First-principles data

We ran r2SCAN+rVV10 on a free-standing (111) slab of polar orthorhombic (Pca21) HfO2 with 3 cation layers ([001] polar axis, 1×2 in-plane supercell, 1 extra O²⁻ on the positive surface and 1 missing from the negative surface per 90 Å²) (remark: not checked against measurements) and found that its mean bond length in cation layer 1 (counted from the polarization's positive face) is 2.119 Å, its mean bond length in cation layer 2 (counted from the polarization's positive face) is 2.129 Å and its mean bond length in cation layer 3 (counted from the polarization's positive face) is 2.105 Å.
We ran HSE06 on r2SCAN geometries on SiGe (F-43m) at a substitutional Ga doping level of 7.3×10²⁰ cm⁻³ (Ge-site dopant fraction x = 3.12%) (periodically doped ordered alloy, neutral impurities, r2SCAN cell parameters from before doping, excluding SOC) (remark: this method missed its lab check) and found that its optical effective mass of the holes is 0.321 m_e and its unscreened plasma energy is 1.78 eV.
When Ge at the Σ3 (111)[1-10] symmetric tilt grain boundary of bcc Mo (0.69 nm² per solute atom) is calculated with DFT-PBEsol (remark: only its sign in r2SCAN was checked against measurements), the Rice-Wang change in the work of separation per solute atom (negative if embrittling) (solute left where the cleavage finds it) is -0.16 eV.
We ran HSE06 on r2SCAN geometries on an O atom (bonded to 2 Ga and 2 Zn; 3.08 Å from the defect) at interstitial H (charge -1; as H on metal; nearest metals In at 1.8 Å, In at 2.8 Å, Ga at 3.0 Å, Zn at 3.2 Å and In at 3.3 Å) in low-density a-InGaZnO4 (ρ = 5.24 g/cm³) (remark: such values missed their lab check; a learned potential made the glass; usually not the lowest form at this charge; includes a lasting rearrangement of the glass) and found that its quadrupole coupling C_Q of ¹⁷O is 2.80 MHz.
We ran r2SCAN+rVV10 on In-doped polar orthorhombic ZrO2 (Pca2₁) with In on 6.25% of cation sites and charge-compensating vacancies on 1.56% of O sites ((001) film, 0% biaxial strain, one Zr30In2O63 SQS) and found that its mean Bader charge of In is 2.00 e, its mean Bader charge of Zr is 2.69 e and its mean Bader charge of O is -1.34 e.
We ran LAK on r2SCAN geometries on an In atom (bonded to 5 O at 2.14 to 2.28 Å) in amorphous InGaZnO_x (In/Ga/Zn molar ratio 2/1/3) (melt-quench model no. 1, without defects) (remark: such values missed their lab check, which had only other elements; a learned potential made the glass) and found that its quadrupole coupling C_Q of ¹¹⁵In is 219 MHz.
We ran DFT-r2SCAN on t-phase ZrO2 (P42/nmc) with 12.5% La (cation-site basis) and 3.12% compensating O vacancies (O-site basis) (coherent with the (111) plane of the polar phase at +2% biaxial strain, in its own most stable orientation, one SQS supercell (Zr28La4O62)) (remark: not checked against measurements; the tetragonal cell is distorted, and is tetragonal only on average) and found that its mean optical permittivity is 4.88.
We ran optB86b-vdW on r2SCAN geometries on Co migration by the vacancy mechanism in W (Pm-3n) (on W's site, paired with a vacancy of W) (remark: the same calculation in r2SCAN missed its lab check on differences between solutes) and found that its activation energy of diffusion with equilibrium vacancies is 6.30 eV and its activation energy of diffusion at a fixed vacancy concentration is 2.69 eV.
We ran harmonic transition-state theory on optB88-vdW//rev-vdW-DF2 on the reaction Ru(PhEt)(chd)* → Ru(cyclo[C(CHCH3)CHCHCHCHCH])(chd)* + H* on Ru(0001) precovered with 1.3 PhEt per nm² (1.59 nm² cell, PhEt: ethylbenzene, chd: 1,3-cyclohexadiene) (remark: the same calculation in rev-vdW-DF2 missed its lab check on clean surfaces' barriers; any barrier to entering the layer is left out; may be too fast, as any rise to the separated fragments isn't counted) and found that its log10 of the reaction probability per collision from the gas (300 °C, if the layer doesn't block it) is 0.0.
When the gas-phase ion-pair formation e⁻ + Ru(PhEt)(dmbd) → Ru(dmbd)⁻ + PhEt⁺ + e⁻ (PhEt: ethylbenzene, dmbd: 2,3-dimethylbutadiene) is calculated with B2GP-PLYP-D3(BJ)//ωB97X-D3(BJ) (remark: not checked against measurements), the thermochemical threshold energy at 0 K is 11.92 eV.
We ran RPBE//r2SCAN+rVV10 on the etch step (*Si)2SiF2 + F2(g) → (*Si)SiF3 + *SiF (F2 breaking the Si-Si back bond; once the site has reacted with 1 HF) on Si(111) with every top Si atom bearing a single H (cell area 1.15 nm²) (remark: not checked against measurements) and found that its reaction energy (from the separated reactants to the product, at the best site found) is -6.52 eV.
We ran PBEsol on rescaled r2SCAN geometries on a free-standing 0.43 nm diameter [2-1-10] nanowire of TaN (P-6m2) (4 atoms per repeat, as Ta2N2) and found that its largest atomic magnetic moment is 0.16 μB, its lowest atomic magnetic moment (negative if opposed to the largest) is -0.07 μB and its net sum of the atomic magnetic moments (per 4-atom cell) is 0.07 μB.
When bond cleavage in isolated RhH(PF3)3⁻ giving RhH(PF3)2⁻ + PF3 is calculated with ωB97M-V//ωB97X-D3(BJ) (remark: not checked against measurements), the dissociation energy at 0 K is 1.90 eV.
When a free-standing (001) slab of polar orthorhombic (Pca21) HfO2 with 6 cation layers (polar axis c, 1×2 cell, with 2 × (OH⁻ added on the positive face and H⁺ added on the negative face), doped with 1 Al for Hf and 1 F for O per 52 Å² cell, dopants in the outermost cation layer at the polarization's positive face) is calculated with r2SCAN on r2SCAN+rVV10 geometries (remark: not checked against measurements; sensitive to the arrangement of H), the change on doping in the vacuum-level step (polarization's positive face minus polarization's negative face) is -0.10 eV.
When Hf incorporated on the B sublattice in cubic BAs (q = +1, Hf displaced from the lattice site after relaxation) is calculated with DFT-HSE06 (remark: from a small supercell, whose images affect the defect strongly), the on-site force constant of Hf (softest direction) is 6.7 eV/Å², the on-site force constant of Hf (intermediate direction) is 27.3 eV/Å² and the on-site force constant of Hf (stiffest direction) is 27.3 eV/Å².
We ran rev-vdW-DF2 on one fluorine atom incorporated on the rhodium sublattice of RhAl at 2.3 Å below the Al/Rh-terminated (110) face (relaxed F position: off-site) (remark: this method missed its lab check on pure metals; metastable, as the impurity lies over 1 eV lower away from the site) and found that its substitution energy (F taken from gaseous HF minus ½ H2, Rh returned to solid Rh) is 2.45 eV and its segregation energy (from the like site 4.3 Å deep, negative if this site is favored) is -0.57 eV.
We ran r2SCAN + T-matrix and Boltzmann transport on Mg incorporated on the In sublattice in cubic In2O3 (In(C2) site, q = -1, without phonon-carrier scattering, n_def = 1e20 cm⁻³) (remark: this method missed its lab check on dopants that give free carriers) and found that its lattice thermal conductivity at 300 K (with only the defect's mass change) is 12.9 W/(m K).
We ran rev-vdW-DF2 on single Ta atom on freestanding 1H-phase NbS2 monolayer with two S vacancies on opposite faces at nearest sites (remark: not checked against measurements) and found that its barrier to pass through the sheet from its deepest site is 1.66 eV.
We ran HSE06 (partly with r2SCAN force constants) + T-matrix and Boltzmann transport on Sc incorporated on the Mg sublattice in B1 MgO (charge state +1, free-carrier scattering neglected, defect concentration 1 × 10²⁰ cm⁻³, T = 300 K, RTA) (remark: the same calculation in r2SCAN missed its lab check on dopants that give free carriers; the defect's scattering is probably a little low) and found that its phonon frequency (below which 50% of the heat is carried) is 6.0 THz and its phonon mean free path (below which 50% of the heat is carried) is 40 nm.
When the gas-phase reaction Ru(EtCp)(dmpd) + Si(OH)(NH2)3 → Ru(OSi(NH2)3)(dmpd) + EtCpH (second reactant: a molecular model of a silanol on nitride; surface modeled: silicon nitride; EtCpH: 1-ethylcyclopentadiene, dmpd: 2,4-dimethylpentadienyl) is calculated with ωB97M-V//ωB97X-D3(BJ) (remark: not checked against measurements; the new group bends back onto the metal, which a surface may not allow), the reaction enthalpy at 298 K is 161.9 kJ/mol, the Gibbs energy of reaction at 100 °C and 1 bar is 158.5 kJ/mol, the Gibbs energy of reaction at 200 °C and 1 bar is 158.5 kJ/mol, the Gibbs energy of reaction at 300 °C and 1 bar is 158.8 kJ/mol and the Gibbs energy of reaction at 400 °C and 1 bar is 159.3 kJ/mol.
We ran r2SCAN with semicore states on an O atom (bonded to 2 In and 1 Zn at 1.94 to 2.07 Å) in amorphous InGaZnO_x (In/Ga/Zn molar ratio 10/1/1) (melt-quench model no. 3, without defects) (remark: such values missed their lab check; a learned potential made the glass; the sign means little, as η is near 1) and found that its quadrupole coupling C_Q of ¹⁷O is 3.60 MHz.
We ran RPBE on rescaled PBEsol geometries on the (3 -1 1) surface plane of NiAl (Pm-3m) (unreconstructed, vicinal to Al-ended (100), lowest-energy edge termination in PBEsol at midway chemical potentials, whose least coordinated atom is Al with 7 neighbours, with 1 fewer Al atom per period than the crystal and its terraces would have) (remark: not checked against measurements) and found that its surface energy (chemical potentials midway between the pure elements' limits) is 1.82 J/m2.
We ran PBE0-D3(BJ)/SMD//B3LYP-D4 on the aqueous cleavage of the Si-H bond of Si(NH2)3-H (a cluster model of hydrogen-rich nitride or polysilazane) by water (associative route in pure H₂O, 3 explicit waters in addition to the reactants) (remark: this method missed its lab check) and found that its Gibbs energy of the third intermediate relative to the separated reactants (with the bond broken and a new group on the center, 25 °C) is -12.3 kJ/mol, its Gibbs energy of the fourth transition state relative to the separated reactants (H transfer, 25 °C) is -6.3 kJ/mol and its Gibbs energy of the product complex relative to the separated reactants (25 °C) is -96.1 kJ/mol.
We ran scalar-relativistic MP2 on an isolated neutral Al–Kr atom pair (lowest state found, classical two-body scattering using the repulsive portion of V(R), COM collision energy) (remark: not checked against measurements) and found that its momentum-transfer cross section (at 100 eV) is 3.79 Å², its momentum-transfer cross section (at 300 eV) is 2.05 Å², its momentum-transfer cross section (at 1000 eV) is 1.00 Å² and its momentum-transfer cross section (at 3000 eV) is 0.457 Å².
We ran rev-vdW-DF2 on cyclo[CCHCHCHCH] adsorbed on Si-terminated C49-TiSi2(021) (axes a < c < b) and found that its shortest bond from adsorbate C to surface Si is 1.89 Å, its shortest bond from adsorbate C to surface Ti is 2.27 Å, its longest C-C bond length within the adsorbate is 1.56 Å and its longest C-H bond length within the adsorbate is 1.10 Å.
We ran rev-vdW-DF2 on I2 on Si-terminated CoSi2(111) (remark: some starts fell apart, so it may be short-lived) and found that its shortest bond from adsorbate I to surface Si is 2.61 Å, its shortest bond from adsorbate I to surface Co is 2.93 Å and its I-I bond length within the adsorbate is 2.99 Å.
We ran r2SCAN+rVV10 on a substrate-free SnO2 film (tetragonal rutile, P42/mnm) with (101) orientation and 6 layers of cations (1 O per face in a 27 Å² surface unit cell, each replaced with 2 Cl) (remark: not checked against measurements) and found that its surface stress along the cell's 4.75 Å edge (positive if tensile) is -1.28 N/m, its surface stress perpendicular to the cell's 4.75 Å edge (positive if tensile) is -0.24 N/m and its magnitude of the shear surface stress along the cell's 4.75 Å edge is 0.00 N/m.
When C incorporated on the Ga sublattice in ZB GaAs (neutral charge state, 1 unpaired electron, defect concentration 1 × 10²⁰ cm⁻³) is calculated with HSE06 (partly with r2SCAN force constants) + T-matrix and Boltzmann transport (remark: the same calculation in r2SCAN missed its lab check; leaves out scattering by the defect's spin or reorientation; the change in the bonds probably reaches beyond the atoms calculated; from a small supercell, whose images affect the defect strongly), the mean phonon-defect scattering rate from the mass change alone (0.5 THz) is 0.0070 ns⁻¹, the mean phonon-defect scattering rate from the mass change alone (1 THz) is 0.12 ns⁻¹, the mean phonon-defect scattering rate from the mass change alone (1.5 THz) is 0.73 ns⁻¹, the mean phonon-defect scattering rate from the mass change alone (2 THz) is 4.0 ns⁻¹, the mean phonon-defect scattering rate from the mass change alone (3 THz) is 35 ns⁻¹ and the mean phonon-defect scattering rate from the mass change alone (4 THz) is 13 ns⁻¹.
When tetrakis(dimethylamido)hafnium adsorbed on a full inhibitor layer of 2,2,6,6-tetramethyl-3,5-heptanedione (enol) (bound by Hthd + OH* → C11H19O2* + H2O; 1.4 per nm²) on amorphous SiO2 with 4.1 OH/nm² (10 Pa gas pressure, 1.45 nm² cell) is calculated with transition-state theory on r2SCAN+rVV10 (remark: not checked against measurements; one patch of a glass that a learned potential made; the reference layer relaxed to a lower form; the slab has a lower form; with estimated vibrations), the log10 of the equilibrium fractional coverage by the intact molecule, ignoring reactions (250 °C) is -7.5.
We ran ωB97M-V/SMD//B3LYP-D4 on Si-C cleavage by F⁻(aq) in Si(CH2SiH3)2(OH)-CH2SiH3 (cluster model for SiC or SiCO) (3 additional explicit water molecules, 1 M etchant, associative mechanism) (remark: this method missed its lab check) and found that its Gibbs energy of the reactant complex relative to the separated reactants (25 °C) is 22.0 kJ/mol, its Gibbs energy of the intermediate relative to the separated reactants (adduct, 25 °C) is 64.3 kJ/mol, its Gibbs energy of the second transition state relative to the separated reactants (Si-C breaks and H transfer, 25 °C) is 145.2 kJ/mol and its Gibbs energy of the product complex relative to the separated reactants (25 °C) is -42.5 kJ/mol.
When electron-impact ion-pair formation from gas-phase WOF2 giving WOF⁺ and F⁻ is calculated with r2SCAN-D4//ωB97X-D3(BJ) (remark: not checked against measurements), the thermochemical threshold energy at 0 K is 11.56 eV.
When an isolated neutral Ti–Co atom pair (lowest electronic state found, relative to the separated-atom limit) is calculated with scalar-relativistic CCSD(T) (remark: not checked against measurements; less sure, as one determinant describes the pair poorly), the interaction energy (1.2 Å apart) is 15.49 eV, the interaction energy (1.3 Å apart) is 7.425 eV, the interaction energy (1.5 Å apart) is 0.355 eV and the interaction energy (1.6 Å apart) is -0.675 eV.